With r2SCAN meta-GGA, we obtain for Na₂S₂O₈ in P1̄, #2 a bulk modulus B_0 of 35 GPa.